{"formula": "Al(N(CH3)2)2(MeCp) adsorbed on Al/Sc-terminated Al3Sc(111)", "xc": "rev-vdW-DF2", "change in zero-point vibrational energy (ZPVE) upon adsorption [eV]": 0.03, "ΔΦ (after minus before adsorption) at one adsorbate per 2.03 nm² [eV]": -0.61, "highest harmonic vibrational frequency of the adsorbate [cm^-1]": 3136}
{"formula": "Ge-H bond scission by HF in GeH(GeH₃)₂-H (a Ge model cluster) in water", "case": "2 more waters included explicitly, 1 mol dm⁻³ etchant, proceeds directly with no adduct", "xc": "ωB97M-V/C-PCM//B3LYP-D4", "remark": "this method missed its lab check", "free energy of the pre-reaction complex with respect to the isolated reactants at 25 °C [kJ mol⁻¹]": 40.6, "Gibbs energy of activation Δ‡G from separated reactants (germanium–fluorine bond formation, germanium–hydrogen bond cleavage and hydrogen transfer, T = 25 °C) [kJ mol⁻¹]": 174.6, "relative Gibbs energy of the post-reaction complex (25 °C, separated reactants as zero) [kJ mol⁻¹]": 33.3}
{"formula": "clean Al(110) surface", "case": "recoil ejection of Al from the surface, 4.102 eV of kinetic energy imparted along the outward normal to the outermost Al, bound to the surface by 7 Al–Al bonds, 0.90 nm² supercell at 0 K, one MD run", "xc": "r2SCAN molecular dynamics", "change in potential energy ΔU at t = 92.94 fs [eV]": 3.32, "change in potential energy ΔU at t = 116.28 fs [eV]": 3.54}
{"formula": "amorphous 5:1:3 indium-gallium-zinc oxide", "case": "O atom (bonded to 1 In, 1 Ga and 1 Zn; to 1 In, 1 Ga and 2 Zn without the defect; 3.19 Å from the defect) at an O vacancy holding one H (charge +1; as H on metal; the missing O was bonded to 2 In and 2 Zn; nearest metals Zn at 1.7 Å, In at 2.5 Å, In at 2.7 Å, Zn at 2.8 Å and Ga at 3.1 Å)", "xc": "r2SCAN", "remark": "such values missed their lab check; a learned potential made the glass; includes a lasting rearrangement of the glass", "electric quadrupole coupling constant C_Q of the O-17 nucleus [MHz]": 6.20, "asymmetry parameter of the nuclear quadrupole interaction": 0.31}
{"formula": "wurtzite ZnO with Mg on 66.7% of the cation sites", "case": "stress-free, one quasi-random Mg32Zn16O48 cell", "xc": "r2SCAN+rVV10", "mean in-plane Born effective charge of Mg (plane normal to c) [e]": 1.85, "Z*33(Mg), mean, with axis 3 along c [e]": 1.93, "mean in-plane Born effective charge of Zn (plane normal to c) [e]": 1.95, "Z*33(Zn), mean, with axis 3 along c [e]": 1.99, "mean in-plane Born effective charge of O (plane normal to c) [e]": -1.88, "Z*33(O), mean, with axis 3 along c [e]": -1.95}
{"formula": "gas-phase reaction As(NMe2)3 → AsH(NMe2)2 + MeN=CH2", "xc": "transition-state theory on ωB97M-V//PBE0-D3(BJ)", "remark": "not checked against measurements", "lg(k∞/s⁻¹) at T = 200 °C": -22.7, "lg(k∞/s⁻¹) at T = 300 °C": -16.3, "lg(k∞/s⁻¹) at T = 400 °C": -11.8}
{"formula": "amorphous 2:1:1 indium-gallium-zinc oxide", "case": "O atom (bonded to 1 In, 1 Ga and 2 Zn; to 1 In, 1 Ga and 1 Zn without the defect; 3.30 Å from the defect) at interstitial H (charge +1; as a hydroxyl; nearest metals Zn at 2.5 Å, Ga at 2.5 Å, In at 2.6 Å, Ga at 2.7 Å and In at 2.8 Å)", "xc": "LAK on r2SCAN geometries", "remark": "such values missed their lab check; a learned potential made the glass", "electric quadrupole coupling constant C_Q of the O-17 nucleus [MHz]": 3.89}
{"formula": "Nb atom dissolved interstitially in amorphous Ta₃₆Si₁₄N₅₀", "case": "relaxed from the largest voids, site-averaged", "xc": "RPBE on r2SCAN geometries", "remark": "not checked against measurements; a learned potential made the glass; the glass settled further at some sites", "solution energy relative to bulk Nb [eV]": -0.02}
{"formula": "the gas-phase reaction InCpMe2 → InCpMe + Me", "xc": "a collision-limit estimate on ωB97M-V//PBE0-D3(BJ)", "remark": "not checked against measurements", "upper-limit estimate of log10(k∞ / s⁻¹) at T = 200 °C": -8.9, "upper-limit estimate of log10(k∞ / s⁻¹) at T = 300 °C": -4.1, "upper-limit estimate of log10(k∞ / s⁻¹) at T = 400 °C": -0.7}
{"formula": "SiH₄ on Si(110) terminated by one H atom per surface Si atom", "case": "adsorbed as the whole molecule, 0.80 per square nanometre", "xc": "r2SCAN+rVV10", "net Bader charge of the adsorbate [e]": 0.00, "vacuum level shift ΔE_vac due to adsorption [eV]": 0.00}
{"formula": "gas-phase ion-pair formation e⁻ + AlCl2(OMe) → AlCl(OMe)⁺ + Cl⁻ + e⁻", "xc": "B2GP-PLYP-D3(BJ)//ωB97X-D3(BJ)", "remark": "not checked against measurements", "thermodynamic threshold energy at 0 K [eV]": 8.73}
{"formula": "clean Cu(111) surface", "case": "surface Cu atom (bonded to H and 9 Cu, and to B of the adsorbate; 0.1 Å above the adsorbate-free surface's top heavy atom; one of 3 alike) beside intact adsorbed BH3, at a coverage of 1.14/nm²", "xc": "RPBE ΔSCF on r2SCAN+rVV10 geometries", "remark": "its lab check passed, but had no case like this", "Cu 2p3/2 core-electron binding energy (CEBE) from EF on a scale anchored to one measured line [eV]": 932.85, "EB(Cu 2p3/2) − EB(substrate Cu 2p3/2) [eV]": 0.04}
{"formula": "rhombohedral indium monoselenide", "case": "interstitial copper atom", "xc": "HSE06 + a hydrogenic model with r2SCAN's band mass", "remark": "a lower state may be missing; less sure for a partly filled d or f shell; this method missed its lab check", "(1+/0) level relative to the valence band maximum [eV]": 1.14, "donor ionization energy (1+/0) [eV]": 0.02}
{"formula": "pristine anatase TiO₂(101)", "case": "ordered monolayer of the carboxylic acid C12H24O2 (R-COOH → RCOO* + H*, R = undecyl, H* on a surface anion), 3.45 molecules/nm², 2 per cell", "xc": "rev-vdW-DF2", "remark": "this kind of calculation missed its lab check; such changes were mostly too negative", "coating-induced vacuum level shift without band bending [eV]": -1.06}
{"formula": "Cl_Si substitutional defect at the coincidence-site interface of tetragonal-phase MoSi₂(110) and Ta-terminated WC-structured TaN(0001)", "case": "area per solute 0.71 nm², supercell with 4:9 surface cells, rotation angle 0.1°, in-plane strains in TaN of 2.8% and 2.5%", "xc": "PBEsol", "remark": "the same calculation in r2SCAN missed its lab check; an idealized interface, with no sites tried inside the TaN; the conductor would break within itself first", "Rice-Wang strengthening energy per solute atom (positive = strengthening, negative = embrittling), solute remaining on the TaN surface [eV]": -4.54}
{"formula": "gallium arsenide (GaAs)", "sg": "F4̄3m, #216", "case": "ordered alloy formed by replacing 1 out of every 8 Ga atoms with C, F4̄3m Ga₇CAs₈ cell, zero net charge, (111)[112̄] shear deformation with all other strains free to relax", "xc": "RPBE", "Cauchy shear stress τ under 21% shear deformation [GPa]": 4.14, "Cauchy shear stress τ under 24.5% shear deformation [GPa]": 4.29, "Cauchy shear stress τ under 28% shear deformation [GPa]": 4.29, "Cauchy shear stress τ under 29.8% shear deformation [GPa]": 4.24, "Cauchy shear stress τ under 31.5% shear deformation [GPa]": 4.10}